Computed values

1. Zr₅ScN₄ (C2/m), dilute B solute: DFT (r2SCAN) heat of solution of B -1.04 eV, heat of solution of B at saturation 0.47 eV, change of volume by one atom of B 5.2 Å³